Q: What does r²SCAN + spin-orbit coupling give for mobile electrons in monoclinic NaBaScSi$_{2}$O$_{7}$ in P2$_{1}$/m, #11?
A: The thermopower at 900 K for a doping level of 1e+18 cm⁻³ is -639 μV K⁻¹, the thermopower at 900 K for a doping level of 1e+19 cm⁻³ is -442 μV K⁻¹, the thermopower at 900 K for a doping level of 1e+20 cm⁻³ is -259 μV K⁻¹ and the thermopower at 900 K for a doping level of 1e+21 cm⁻³ is -131 μV K⁻¹.

Task: estimate the r²SCAN + spin-orbit coupling result for holes in K2CuVS4 in Fddd (remark: The undoped crystal's own electrons and holes change the coefficient by 10 μV/K or more up to 10¹⁸ per cm³ at 900 K, and the second set's often at heavier doping and lower temperature too. Those values hang on the gap, and on giving electrons and holes the same relaxation time. r2SCAN usually makes a gap too narrow. HSE06 gives these bands a gap of 2.29 eV).
Answer: thermopower at 900 K for a doping level of 1e+18 cm⁻³ 777 μV K⁻¹, thermopower at 900 K for a doping level of 1e+19 cm⁻³ 596 μV K⁻¹, thermopower at 900 K for a doping level of 1e+20 cm⁻³ 398 μV K⁻¹ and thermopower at 900 K for a doping level of 1e+21 cm⁻³ 203 μV K⁻¹

Q: What does r²SCAN + spin-orbit coupling give for p-type carriers in cubic Ba$_{2}$PdTiO$_{6}$ in Fm$\bar{3}$m, #225 (remark: The undoped crystal's own electrons and holes change the coefficient by 10 μV/K or more up to 10¹⁹ per cm³ at 600 K and up to 10²⁰ at 900 K, and the second set's often at heavier doping and lower temperature too. Those values, of which some even have their sign reversed, hang on the gap, and on giving electrons and holes the same relaxation time. r2SCAN usually makes a gap too narrow. HSE06 gives these bands a gap of 2.05 eV)?
A: The thermopower at 900 K for a doping level of 1e+18 cm⁻³ is -416 μV K⁻¹, the thermopower at 900 K for a doping level of 1e+19 cm⁻³ is -205 μV K⁻¹, the thermopower at 900 K for a doping level of 1e+20 cm⁻³ is 447 μV K⁻¹ and the thermopower at 900 K for a doping level of 1e+21 cm⁻³ is 293 μV K⁻¹.

Task: estimate the r²SCAN + spin-orbit coupling result for mobile electrons in rhombohedral As$_{2}$Se$_{2}$S in R$\bar{3}$m, #166 (remark: The undoped crystal's own electrons and holes change the coefficient by 10 μV/K or more up to 10¹⁸ per cm³ at 600 K and up to 10¹⁹ at 900 K, and the second set's often at heavier doping and lower temperature too. Those values hang on the gap, and on giving electrons and holes the same relaxation time. r2SCAN usually makes a gap too narrow. HSE06 gives these bands a gap of 0.80 eV).
Answer: thermopower at 900 K for a doping level of 1e+18 cm⁻³ -149 μV K⁻¹, thermopower at 900 K for a doping level of 1e+19 cm⁻³ -360 μV K⁻¹, thermopower at 900 K for a doping level of 1e+20 cm⁻³ -232 μV K⁻¹ and thermopower at 900 K for a doping level of 1e+21 cm⁻³ -113 μV K⁻¹

Q: What does r²SCAN + spin-orbit coupling give for p-type carriers in orthorhombic CsAlBr$_{4}$ in Pnma, #62?
A: The thermopower at 900 K for a doping level of 1e+18 cm⁻³ is 785 μV K⁻¹, the thermopower at 900 K for a doping level of 1e+19 cm⁻³ is 587 μV K⁻¹, the thermopower at 900 K for a doping level of 1e+20 cm⁻³ is 389 μV K⁻¹ and the thermopower at 900 K for a doping level of 1e+21 cm⁻³ is 194 μV K⁻¹.

Task: estimate the r²SCAN + spin-orbit coupling result for holes in RhSb2 in P21/c (remark: The undoped crystal's own electrons and holes change the coefficient by 10 μV/K or more up to 10¹⁹ per cm³ at 300 K, up to 10²⁰ at 600 K and up to 10²⁰ at 900 K, and the second set's often at heavier doping and lower temperature too. Those values, of which some even have their sign reversed, hang on the gap, and on giving electrons and holes the same relaxation time. HSE06 gives these bands a gap of 0.14 eV).
Answer: thermopower at 900 K for a doping level of 1e+18 cm⁻³ -4 μV K⁻¹, thermopower at 900 K for a doping level of 1e+19 cm⁻³ 6 μV K⁻¹, thermopower at 900 K for a doping level of 1e+20 cm⁻³ 92 μV K⁻¹ and thermopower at 900 K for a doping level of 1e+21 cm⁻³ 113 μV K⁻¹

Task: estimate the r²SCAN + spin-orbit coupling result for electrons in CaIn2P2 in P63/mmc (remark: The undoped crystal's own electrons and holes change the coefficient by 10 μV/K or more up to 10¹⁸ per cm³ at 900 K, and the second set's often at heavier doping and lower temperature too. Those values hang on the gap, and on giving electrons and holes the same relaxation time. r2SCAN usually makes a gap too narrow. HSE06 gives these bands a gap of 1.12 eV).
Answer: thermopower at 900 K for a doping level of 1e+18 cm⁻³ -528 μV K⁻¹, thermopower at 900 K for a doping level of 1e+19 cm⁻³ -435 μV K⁻¹, thermopower at 900 K for a doping level of 1e+20 cm⁻³ -256 μV K⁻¹ and thermopower at 900 K for a doping level of 1e+21 cm⁻³ -127 μV K⁻¹

Q: What does HSE06 + spin-orbit coupling give for electrons in Na2PdSe2 in Cmc21?
A: The thermopower at 900 K for a doping level of 1e+18 cm⁻³ is -697 μV K⁻¹, the thermopower at 900 K for a doping level of 1e+19 cm⁻³ is -499 μV K⁻¹, the thermopower at 900 K for a doping level of 1e+20 cm⁻³ is -303 μV K⁻¹ and the thermopower at 900 K for a doping level of 1e+21 cm⁻³ is -127 μV K⁻¹.

Task: estimate the HSE06 + spin-orbit coupling result for electrons in Ca2Mg5Si8O22F2 in C2/m.
Answer: thermopower at 900 K for a doping level of 1e+18 cm⁻³ -540 μV K⁻¹, thermopower at 900 K for a doping level of 1e+19 cm⁻³ -343 μV K⁻¹ and thermopower at 900 K for a doping level of 1e+20 cm⁻³ -160 μV K⁻¹

Q: What does r²SCAN + spin-orbit coupling give for mobile electrons in huttonite (ThSiO$_{4}$) (remark: The electrons are so heavy that they may hop rather than move in bands, which the calculation assumes)?
A: The thermopower at 900 K for a doping level of 1e+18 cm⁻³ is -861 μV K⁻¹, the thermopower at 900 K for a doping level of 1e+19 cm⁻³ is -662 μV K⁻¹, the thermopower at 900 K for a doping level of 1e+20 cm⁻³ is -464 μV K⁻¹ and the thermopower at 900 K for a doping level of 1e+21 cm⁻³ is -264 μV K⁻¹.

Q: What does HSE06 + spin-orbit coupling give for holes in Ag2MgGeSe4 in I-4?
A: The thermopower at 900 K for a doping level of 1e+18 cm⁻³ is 728 μV K⁻¹, the thermopower at 900 K for a doping level of 1e+19 cm⁻³ is 531 μV K⁻¹, the thermopower at 900 K for a doping level of 1e+20 cm⁻³ is 337 μV K⁻¹ and the thermopower at 900 K for a doping level of 1e+21 cm⁻³ is 164 μV K⁻¹.

Q: What does r²SCAN + spin-orbit coupling give for p-type carriers in plumboselite (Pb$_{3}$O$_{2}$(SeO$_{3}$))?
A: The thermopower at 900 K for a doping level of 1e+18 cm⁻³ is 757 μV K⁻¹, the thermopower at 900 K for a doping level of 1e+19 cm⁻³ is 558 μV K⁻¹, the thermopower at 900 K for a doping level of 1e+20 cm⁻³ is 361 μV K⁻¹ and the thermopower at 900 K for a doping level of 1e+21 cm⁻³ is 168 μV K⁻¹.